First-principles data

- In2Li2SiSe6 (Cc, No. 9): r2SCAN+rVV10 binding energy of a hydrogen-like donor 54.7 meV, orbital radius of a hydrogen-like donor 13.7 Å, static permittivity that screens a point charge 9.7
- ordered ZnTe0.8Se0.2 (Imm2, No. 44): r2SCAN+rVV10 binding energy of a hydrogen-like donor 16.2 meV, orbital radius of a hydrogen-like donor 43.4 Å, static permittivity that screens a point charge 10.3
- monoclinic strontium aluminate: r2SCAN meta-GGA binding energy of a hydrogen-like donor 125.8 meV, orbital radius of a hydrogen-like donor 7.1 Å, static permittivity that screens a point charge 8.7
- BeGeAs2 (I-42d): r2SCAN meta-GGA binding energy of a hydrogen-like donor 30.6 meV, orbital radius of a hydrogen-like donor 19.2 Å, static permittivity that screens a point charge 12.2
- In2Mg3Se6 (R-3m, No. 166): r2SCAN+rVV10 binding energy of a hydrogen-like donor 15.4 meV, orbital radius of a hydrogen-like donor 37.1 Å, static permittivity that screens a point charge 12.6
- Mg2BaSb2 (P-3m1, No. 164): r2SCAN+rVV10 binding energy of a hydrogen-like donor 38.1 meV, orbital radius of a hydrogen-like donor 12.6 Å, static permittivity that screens a point charge 14.3
- GeSiS4 (I-4): r2SCAN+rVV10 binding energy of a hydrogen-like donor 215.2 meV, orbital radius of a hydrogen-like donor 4.4 Å, static permittivity that screens a point charge 7.8
- Zn2CdSe3 (Cc, No. 9): r2SCAN meta-GGA binding energy of a hydrogen-like donor 17.1 meV, orbital radius of a hydrogen-like donor 42.7 Å, static permittivity that screens a point charge 9.8
- spinel MgSc2Se4 (Fd-3m): r2SCAN meta-GGA binding energy of a hydrogen-like donor 39.9 meV, orbital radius of a hydrogen-like donor 12.3 Å, static permittivity that screens a point charge 14.6
- γ-dicalcium silicate: r2SCAN meta-GGA binding energy of a hydrogen-like donor 209.0 meV, orbital radius of a hydrogen-like donor 4.83 Å, static permittivity that screens a point charge 7.6
- aluminum monosulfide (R3m, No. 160): r2SCAN meta-GGA binding energy of a hydrogen-like donor 241.6 meV, orbital radius of a hydrogen-like donor 4.5 Å, static permittivity that screens a point charge 6.6
- chalcopyrite copper gallium sulfide (I-42d, No. 122): r2SCAN meta-GGA binding energy of a hydrogen-like donor 26.3 meV, orbital radius of a hydrogen-like donor 28.0 Å, static permittivity that screens a point charge 9.7
- InAsSe (Pbam, No. 55): r2SCAN+rVV10 binding energy of a hydrogen-like donor 18.5 meV, orbital radius of a hydrogen-like donor 33.6 Å, static permittivity that screens a point charge 11.6
- GaZn2AgSe4 (I-42m, No. 121): r2SCAN meta-GGA binding energy of a hydrogen-like donor 16.0 meV, orbital radius of a hydrogen-like donor 44.8 Å, static permittivity that screens a point charge 10.0
- Mg3TeO6 (R-3): r2SCAN meta-GGA binding energy of a hydrogen-like donor 115.1 meV, orbital radius of a hydrogen-like donor 7.4 Å, static permittivity that screens a point charge 8.5
- NaInSnSe4 (I-4): r2SCAN+rVV10 binding energy of a hydrogen-like donor 64.0 meV, orbital radius of a hydrogen-like donor 13.7 Å, static permittivity that screens a point charge 8.3